Computed values

gaseous Si(OH)2(OEt)2⁺, doublet, cation of: diethoxydihydroxysilane by ωB97X-D3(BJ) => lowest Hirshfeld spin population on one ethoxo ligand 0.07, highest Hirshfeld spin population on one ethoxo ligand 0.91